compound & symmetry & functional & largest lasting moment of a d shell in the paramagnet [μB] & largest instantaneous moment of a d shell [μB] & mass enhancement of the quasiparticles \\
\hline
palladium monogermanide & R$\bar{3}$m, #166 & PBEsol+DMFT & 0.017 & 0.754 & 1.016 \\